DFT results

ScAlGe [Cmcm], (010) face, t_film = 19.6 Å; DFT-LDA; N(E) within ~0.2 eV of EF 0.356 states/eV per atom